crystal	case	method	longest Ru-C bond length within the adsorbate [Å]	longest C-C bond length within the adsorbate [Å]
Ru(cymene)(tmm) adsorbed on Ru(0001) precovered with 1.9 tmm per nm²	1.59 nm² cell, cymene: p-cymene, tmm: trimethylenemethane	rev-vdW-DF2	2.26	1.54